First-principles data

We ran LAK on r2SCAN geometries on an O atom (bonded to 2 Ga and 1 Zn; 3.51 Å from the defect) at an O vacancy holding two H (charge +2; as one H on metal and a hydroxyl; the missing O was bonded to 2 Ga and 1 Zn; nearest metals Ga at 1.8 Å, Ga at 1.9 Å, Zn at 2.5 Å, Zn at 3.9 Å and Ga at 3.9 Å) in a-InGaZnO4 (remark: such values missed their lab check; a learned potential made the glass) and found that its nuclear quadrupole coupling constant C_Q of ¹⁷O is 4.58 MHz. We ran r2SCAN+rVV10 on a surface O atom (bonded to Hf, and to Hf of the adsorbate; 0.1 Å above the adsorbate-free surface's top heavy atom) beside the adsorbed product of the step O-H* + O-Hf(OH)3* → (O)2Hf(OH)2* + H2O (earlier: HfCl4 binds at O-H and loses Cl as HCl, then H2O replaces the grafted group's Cl with OH, releasing HCl (three times)) on hydroxylated m-HfO2(-111) with terminal and bridging OH coverages of 2.3 and 2.3 nm⁻² (coverage 0.76 per nm²) (remark: the product may have lower forms) and found that its interatomic distance between bonded O and Hf atoms is 2.04 angstrom and its r(O_surf–Hf_ads) is 1.89 angstrom.